Computed values

Task: estimate the r2SCAN+rVV10//rev-vdW-DF2 result for CH3N(CH3)CH2C(CH3)O* → CH3N(CH3)CH2C(CH2)O* + H* on the Ni/Si-terminated NiSi(010) surface (lattice parameters b < a < c) (remark: not checked against measurements).
Answer: ΔE of reaction with adsorbates at infinite separation 0.44 eV

Task: estimate the PBEsol on r2SCAN geometries result for an N vacancy (in the electrode's outer plane; nearest its centre are Ti at 2.1 Å, Ti at 2.3 Å and Ti at 2.3 Å) in a stack of sandwich of non-crystalline Ta2O5 between TiN(001) slabs (oxygen content raised by 5.2 atoms per nm²) (remark: atoms' shifts narrowly missed their lab check; one small model of the interface).
Answer: mean initial-state N 1s core-level shift (CLS) in binding energy due to the defect for 2 atoms at 2.9 Å from its centre (lower in value of 2 inequivalent sets there) 0.08 eV, defect-induced N 1s XPS binding energy shift in the initial-state approximation, averaged over the 2 atoms forming the higher-valued of 2 sets located 2.9 Å from the center of the defect 0.17 eV, mean initial-state N 1s core-level shift (CLS) in binding energy due to the defect for 3 atoms at 3.0 Å from its centre (lower in value of 2 inequivalent sets there) -0.02 eV, initial-state ΔBE(N 1s) due to the defect (single atom, higher ΔBE of 2 site types 3.0 Å from defect center) 0.02 eV and defect-induced initial-state O 1s core-level shift for one atom 3.1 Å from the defect center -0.01 eV

Q: What does r2SCAN on HSE06 geometries give for Ni on Si's site in Si2N2O [Cmc21] (charge -1, spin 3/2, about C1 symmetry, nucleus: Si with 1 O at 1.63 Å and 3 N at 1.69 to 1.73 Å, 3.05 Å from the atom with the most spin)?
A: The Voronoi spin population of the atom is 0.011 electrons.

Task: estimate the HSE result for Au on Si's site in zinc-blende SiGe [F-43m] (an ordered alloy, charge 0, spin 1/2, about Cs symmetry, nucleus: Si with 4 Ge at 2.38 to 2.41 Å, 2.38 Å from the atom with the most spin, mean of 2 alike) (remark: not the lowest state that a search found; the ground state is unsure; sensitive to the k-mesh).
Answer: Voronoi spin population of the atom 0.039 electrons, s-orbital spin population in the atom's PAW sphere 0.002 electrons, integrated p spin density inside the atomic PAW sphere 0.011 electrons and integrated d spin density inside the atomic PAW sphere 0.003 electrons

Q: What does r²SCAN give for antipolar orthorhombic Pbca Hf0.5Zr0.5O2 with 1.56% uncompensated O vacancies on the O sites (epitaxial constraint: polar phase (001), biaxial strain +2%, orientation of lowest energy for this phase, 1 SQS, Hf16Zr16O63) (remark: not checked against measurements)?
A: The shortest lattice parameter of the pseudocubic cell is 4.946 Å, the pseudocubic lattice parameter b_pc, with a_pc ≤ b_pc ≤ c_pc is 5.153 Å and the longest edge of the pseudocubic cell is 5.369 Å.

Q: What does rev-vdW-DF2//r2SCAN+rVV10 give for the etch reaction CuCl2(s) + 2 CNCH3(g) → CuCl2(CNCH3)2(g) of CuCl2 bulk [C2/m] (remark: only r2SCAN+rVV10 has a lab check's verdict)?
A: The overall reaction energy, normalised to the number of atoms removed is -0.37 eV.

Q: What does r²SCAN give for polar orthorhombic (Pca21) HfO2 with Mg on 6.25% of the cation sites and compensating vacancies on 3.12% of the O sites (ε = +2% (biaxial), (111) film, Hf30Mg2O62 SQS supercell, uniform P reversal along the tetragonal-mediated path) (remark: not checked against measurements; the tetragonal structure is distorted)?
A: The polarisation switching barrier is 34.8 meV per formula unit, the energy difference between the reversed and initial states at fixed dopant positions is -4.9 meV per formula unit and the spontaneous polarization P_s (half the switched charge along c) is 40.8 μC/cm².

Q: What does RPBE//rev-vdW-DF2 give for SiHCl3 on the N(CH3)2-modified TaSi2(10-12) slab (silicon termination, initial N(CH3)2 surface density 3.9 per nm²) (periodic surface cell of 1.53 square nanometres) (remark: the same calculation in rev-vdW-DF2 missed its lab check on clean surfaces; an adsorbed state may be short-lived)?
A: The E_ads − E_ads(clean surface), positive if weaker is -0.04 eV.